When Au8AgSn2 in C2/m (-1.5% uniaxial strain along [100], other dimensions held) is calculated with r²SCAN, the mean density of states in a window of roughly ±0.4 eV centred on E_F is 0.272 states/eV per atom.